| Crystal | Symmetry | Case | Functional | E_vac − E_F [eV] |
|---|---|---|---|---|
| (100)-oriented V3Ru5 surface | Pbam | slab thickness = 7.8 Å | vdW-DF-C09 | 4.04 |